formula & symmetry & theory & volume [Å³/atom] \\
\hline
Ca2BiVO6 & Cmc21 & DFT-HSE06 & 14.9 \\